Simulation summary

r2SCAN+rVV10 predicts that the (0001) TlZr2N surface in P63/mmc has a γ_surf of 1.95 J/m^2.

r2SCAN+rVV10 predicts that the (001) RuNaAs surface in P4/nmm has a γ_surf of 0.38 J/m^2.

PBE gives the (100) LiCs4SiO4 surface in P-1 a γ_surf of 0.05 J/m^2.

r2SCAN+rVV10 gives the (001) Be4LaCsN4 surface in P4/nbm (another cut) (remark: may be polar) a γ_surf of 0.97 J/m^2.

r2SCAN+rVV10 gives the (11-21) Rh3YB2 surface in P6/mmm a γ_surf of 2.23 J/m^2.

r2SCAN gives the (001) surface of BaRuGe3 in I4mm a γ_surf of 0.93 J/m^2.

r2SCAN+rVV10 predicts that the (110) TiOBr2 surface in C2/m has a γ_surf of 0.34 J/m^2.

r2SCAN predicts that the (0001) surface of KPd2Ag in R-3m (another cut) has a γ_surf of 0.66 J/m^2.

r2SCAN+rVV10 predicts that the (001) surface of KPd2AlBi in I4/mmm has a γ_surf of 0.19 J/m^2.

r2SCAN+rVV10 predicts that the (110) TaP surface in I41md has a γ_surf of 2.76 J/m^2.

r2SCAN gives the (001) Pd2Tc3Hf4Na surface in P4/mmm (another cut) a γ_surf of 0.71 J/m^2.

PBE gives the (111) cubic Laves phase Os2La surface a γ_surf of 1.29 J/m^2.